ordered Hf0.5Zr0.5O2 (space group I-4m2), 1 + 1 superlattice; DFT (PBEsol); mean clamped-ion dielectric constant 4.271
AlGaPAs (space group R3m), 1 + 1 superlattice; r2SCAN meta-GGA; mean clamped-ion dielectric constant 8.940; isotropically averaged refractive index n(λ → ∞) 2.990
ordered InI0.5Br0.5 (space group Amm2), 3 + 3 superlattice; DFT (PBEsol) (remark: doubtful); mean clamped-ion dielectric constant 10.20; isotropically averaged refractive index n(λ → ∞) 3.194
W2S3Se (space group P3m1); PBE+D3(BJ); mean clamped-ion dielectric constant 12.07; isotropically averaged refractive index n(λ → ∞) 3.474
anatase titanium dioxide (space group I4_1/amd); DFT (PBE); mean clamped-ion dielectric constant 6.716 [measured: electronic permittivity = 6.25 (anatase, single crystal, from square of refractive index)]
Ba2F2BrCl (space group P4mm), 1 + 1 superlattice; DFT (PBEsol); mean clamped-ion dielectric constant 3.218; isotropically averaged refractive index n(λ → ∞) 1.794; birefringence n_∥ − n_⊥ relative to the optic axis -0.020
ordered Hf0.5Ti0.5O2 (space group P-42_1m), 2 + 2 superlattice; DFT (PBEsol); mean clamped-ion dielectric constant 6.154; isotropically averaged refractive index n(λ → ∞) 2.481; birefringence n_∥ − n_⊥ relative to the optic axis 0.142 [measured: Hf0.5Ti0.5O2 (orthorhombic, Pbcn): refractive index = 2.2 (film, at 550 nm, annealed, XPS Hf:Ti 0.38:0.62)]
A-type yttrium oxide (space group P-3m1); DFT (PBE); mean clamped-ion dielectric constant 4.426 [measured: Y2O3 (Ia-3): electronic permittivity = 3.7 (square of refractive index)]
hexagonal La2O3 (space group P-3m1); DFT (PBEsol); mean clamped-ion dielectric constant 4.873; isotropically averaged refractive index n(λ → ∞) 2.207; birefringence n_∥ − n_⊥ relative to the optic axis -0.016 [measured: electronic permittivity = 4 (from refractive index squared), refractive index = 1.89 (at 2000 nm)]
MoSeTe (space group P-6m2); PBE+D3(BJ) (remark: doubtful); mean clamped-ion dielectric constant 17.12; isotropically averaged refractive index n(λ → ∞) 4.137
CaPbCl4 (space group R-3m), 1 + 1 superlattice; DFT (PBEsol); mean clamped-ion dielectric constant 4.028; isotropically averaged refractive index n(λ → ∞) 2.007; birefringence n_∥ − n_⊥ relative to the optic axis 0.000
rock-salt AgCl (space group Fm-3m); DFT (PBEsol); mean clamped-ion dielectric constant 5.523; isotropically averaged refractive index n(λ → ∞) 2.350; birefringence n_∥ − n_⊥ relative to the optic axis 0.000 [measured: electronic permittivity = 4.01 (NaCl type), refractive index = 2.07 (printed as n_e)]
ordered Mg0.5Cd0.5O (space group P-4m2); DFT (PBEsol) (remark: doubtful); mean clamped-ion dielectric constant 4.581; isotropically averaged refractive index n(λ → ∞) 2.140
tungsten sulfoselenide (space group P-6m2), 2 + 2 superlattice; PBE+D3(BJ) (remark: doubtful); mean clamped-ion dielectric constant 12.55; isotropically averaged refractive index n(λ → ∞) 3.542
Al2SbAs (space group Pmm2), 3 + 3 superlattice; DFT (PBE) (remark: doubtful); mean clamped-ion dielectric constant 11.30; isotropically averaged refractive index n(λ → ∞) 3.361
wurtzite aluminum nitride (space group P6_3mc); DFT (PBEsol); mean clamped-ion dielectric constant 4.563; isotropically averaged refractive index n(λ → ∞) 2.136; birefringence n_∥ − n_⊥ relative to the optic axis 0.054 [measured: electronic permittivity = 4.6, refractive index = 2.2]